Simulation summary

According to at 0 K, r2SCAN, tungstic oxide (WO₃) in P31m has a largest clamped electro-optic coefficient of 22.82 pm/V, a max. n³r^S of 221.9 pm/V and a clamped n³r/ε in the optimal direction (ε parallel to the applied field) of 17.76 pm/V.

According to at 0 K, the Pockels tensor, B1 silver(I) chloride has a largest clamped electro-optic coefficient of 0.00 pm/V, a clamped n³r/ε in the optimal direction (ε parallel to the applied field) of 0.00 pm/V and a max. n³r^S of 0.00 pm/V.

According to at 0 K, r2SCAN+rVV10, HgCdSiTe4 in Pc has a largest clamped electro-optic coefficient of 9.07 pm/V, a clamped Pockels figure of merit n³r maximised over direction of 268.3 pm/V and a largest clamped electro-optic figure of merit n³r/ε with ε along the field of 20.10 pm/V.

According to at 0 K, r2SCAN+rVV10, K₂TlAs₅S₉ in P1 has a largest clamped electro-optic coefficient of 9.29 pm/V, a max. n³r^S of 116.8 pm/V and a clamped n³r/ε in the optimal direction (ε parallel to the applied field) of 14.09 pm/V.

According to at 0 K, r2SCAN, AgAuI2 in C2 has a largest clamped electro-optic coefficient of 6.75 pm/V, a max. n³r^S of 91.1 pm/V and a clamped n³r/ε in the optimal direction (ε parallel to the applied field) of 10.99 pm/V.

According to at 0 K, the Pockels tensor, sodium lanthanum oxide (NaLaO₂) in I4₁/amd has a largest clamped electro-optic coefficient of 0.00 pm/V, a largest clamped electro-optic figure of merit n³r/ε with ε along the field of 0.00 pm/V and a clamped Pockels figure of merit n³r maximised over direction of 0.0 pm/V.

At the at 0 K, r2SCAN level, r-BN in R3m shows a largest clamped electro-optic coefficient of 4.24 pm/V, a max. n³r^S of 38.2 pm/V and a clamped n³r/ε in the optimal direction (ε parallel to the applied field) of 6.40 pm/V.

At the at 0 K, r2SCAN level, SrVSbO₆ in P312 shows a largest clamped electro-optic coefficient of 7.05 pm/V, a clamped Pockels figure of merit n³r maximised over direction of 76.6 pm/V and a largest clamped electro-optic figure of merit n³r/ε with ε along the field of 3.49 pm/V.

According to at 0 K, r2SCAN+rVV10, AgWO₃(OH)·H₂O in P2₁ has a largest clamped electro-optic coefficient of 17.62 pm/V, a clamped Pockels figure of merit n³r maximised over direction of 157.0 pm/V and a largest clamped electro-optic figure of merit n³r/ε with ε along the field of 11.97 pm/V.

At the at 0 K, r2SCAN+rVV10 level, CsKTlAsS₃ in P1 shows a largest clamped electro-optic coefficient of 7.80 pm/V, a clamped Pockels figure of merit n³r maximised over direction of 71.3 pm/V and a largest clamped electro-optic figure of merit n³r/ε with ε along the field of 7.44 pm/V.

At the at 0 K, r2SCAN level, LiNbOF₄ in C2 shows a largest clamped electro-optic coefficient of 21.18 pm/V, a clamped Pockels figure of merit n³r maximised over direction of 112.0 pm/V and a largest clamped electro-optic figure of merit n³r/ε with ε along the field of 14.04 pm/V.

At the at 0 K, r2SCAN level, silver(I) iodide (AgI) in F4̄3m shows a largest clamped electro-optic coefficient of 5.96 pm/V, a max. n³r^S of 59.4 pm/V and a clamped n³r/ε in the optimal direction (ε parallel to the applied field) of 9.06 pm/V.

At the at 0 K, r2SCAN level, NaThMnH6 in F-43m shows a largest clamped electro-optic coefficient of 11.28 pm/V, a clamped Pockels figure of merit n³r maximised over direction of 198.9 pm/V and a largest clamped electro-optic figure of merit n³r/ε with ε along the field of 11.87 pm/V.

According to at 0 K, the Pockels tensor, TlVO₂F₂ in Pbcm has a largest clamped electro-optic coefficient of 0.00 pm/V, a clamped n³r/ε in the optimal direction (ε parallel to the applied field) of 0.00 pm/V and a max. n³r^S of 0.00 pm/V.

According to at 0 K, r2SCAN, Ba2CdZnO4 in Cm has a largest clamped electro-optic coefficient of 6.59 pm/V, a clamped Pockels figure of merit n³r maximised over direction of 56.1 pm/V and a largest clamped electro-optic figure of merit n³r/ε with ε along the field of 2.50 pm/V.

According to at 0 K, r2SCAN, NaBiP₂S₆ in P2₁ has a largest clamped electro-optic coefficient of 16.69 pm/V, a clamped Pockels figure of merit n³r maximised over direction of 293.0 pm/V and a largest clamped electro-optic figure of merit n³r/ε with ε along the field of 8.21 pm/V.

According to at 0 K, r2SCAN, LaAgTa4O12 in Amm2 has a largest clamped electro-optic coefficient of 13.88 pm/V, a clamped Pockels figure of merit n³r maximised over direction of 159.2 pm/V and a largest clamped electro-optic figure of merit n³r/ε with ε along the field of 1.66 pm/V.

At the at 0 K, r2SCAN level, PbPO₃F in P3₁ shows a largest clamped electro-optic coefficient of 2.12 pm/V, a clamped Pockels figure of merit n³r maximised over direction of 9.3 pm/V and a largest clamped electro-optic figure of merit n³r/ε with ε along the field of 0.87 pm/V.

At the at 0 K, r2SCAN+rVV10 level, K₃SbSeS₃ in R3c shows a largest clamped electro-optic coefficient of 7.35 pm/V, a max. n³r^S of 60.9 pm/V and a clamped n³r/ε in the optimal direction (ε parallel to the applied field) of 7.31 pm/V.

According to at 0 K, r2SCAN, NaLiSiO3 in Cc has a largest clamped electro-optic coefficient of 1.17 pm/V, a clamped Pockels figure of merit n³r maximised over direction of 4.6 pm/V and a largest clamped electro-optic figure of merit n³r/ε with ε along the field of 0.72 pm/V.

At the at 0 K, r2SCAN level, chalcopyrite MgSnP₂ shows a largest clamped electro-optic coefficient of 3.27 pm/V, a clamped Pockels figure of merit n³r maximised over direction of 76.2 pm/V and a largest clamped electro-optic figure of merit n³r/ε with ε along the field of 7.18 pm/V.

According to at 0 K, r2SCAN+rVV10, NaSbP₂Se₆ in P2₁ has a largest clamped electro-optic coefficient of 24.94 pm/V, a clamped Pockels figure of merit n³r maximised over direction of 574.9 pm/V and a largest clamped electro-optic figure of merit n³r/ε with ε along the field of 35.47 pm/V.

At the at 0 K, r2SCAN+rVV10 level, LaAgSiS₄ in Ama2 shows a largest clamped electro-optic coefficient of 3.04 pm/V, a max. n³r^S of 47.7 pm/V and a clamped n³r/ε in the optimal direction (ε parallel to the applied field) of 3.85 pm/V.

According to at 0 K, the Pockels tensor, NaSrBiF₆ in P3̄ has a largest clamped electro-optic coefficient of 0.00 pm/V, a largest clamped electro-optic figure of merit n³r/ε with ε along the field of 0.00 pm/V and a clamped Pockels figure of merit n³r maximised over direction of 0.0 pm/V.